First-principles data

amorphous 2:1:1 indium-gallium-zinc oxide, O atom (bonded to 1 In, 1 Ga and 1 Zn; 2.69 Å from the defect) at interstitial H (charge -1; as H on metal; nearest metals Zn at 1.7 Å, In at 2.0 Å, Ga at 2.7 Å, In at 3.2 Å and In at 3.3 Å) by HSE06 on r²SCAN geometries (remark: such values missed their lab check; a learned potential made the glass; usually not the lowest form at this charge) → ¹⁷O quadrupole coupling C_Q (eQV_zz/h) 6.09 MHz
amorphous indium gallium oxide with an atomic In:Ga ratio of 3:1, O atom (bonded to 4 In at 2.12 to 2.44 Å), defect-free quenched configuration #4 by HSE06 on r²SCAN geometries (remark: such values missed their lab check; a learned potential made the glass) → ¹⁷O quadrupole coupling C_Q (eQV_zz/h) -2.04 MHz
amorphous InGaZnO₄, O atom (bonded to 1 In, 2 Ga and 1 Zn; 3.93 Å from the defect) at an O vacancy (charge +2; the missing O was bonded to 1 In, 1 Ga and 2 Zn; nearest metals Zn at 1.9 Å, Ga at 2.1 Å, Zn at 2.5 Å, In at 3.0 Å and Ga at 3.1 Å) by r2SCAN (remark: such values missed their lab check; a learned potential made the glass) → ¹⁷O quadrupole coupling C_Q (eQV_zz/h) -2.84 MHz, quadrupole asymmetry parameter η 0.23
amorphous In-Ga-Zn oxide (In:Ga:Zn = 4:1:1), O atom (bonded to 4 In at 2.08 to 2.52 Å), defect-free, quenched sample 2 by LAK on r²SCAN geometries (remark: such values missed their lab check; a learned potential made the glass) → ¹⁷O quadrupole coupling C_Q (eQV_zz/h) 2.96 MHz